DFT results

MAX-phase CGaMo₂, face: (0 0 1), rich: C; r2SCAN; E_surf of the energetically preferred (001) termination in the C-rich limit 1.78 J m-2; work function of the most stable (001) termination in the C-rich limit 4.61 eV